Computed values

formula & symmetry & method & result \\
\hline
trigonal RbAl(SeO$_{4}$)$_{2}$ & #147 & r²SCAN & formation energy -1.50 eV per atom \\
monoclinic Mo$_{2}$CoNiPt$_{3}$ & #8 & r²SCAN & largest atomic moment 1.85 μB; magnetisation 0.00 T; size of the spin polarisation at Fermi level 0.00 %; lead of parallel spins over the best other order -17 meV per magnetic atom \\
GdRuO4 & Pc & r²SCAN & largest atomic moment 6.83 μB; magnetisation 0.00 T; lead of parallel spins over the best other order -57 meV per magnetic atom \\
triclinic CuGaGeP$_{3}$ & #1 & r2SCAN+rVV10 & density 4.43 g/cm³; energy above competing phases 61 meV/atom; cohesive energy 3.86 eV/atom; states at Fermi level 0.09 per eV per atom \\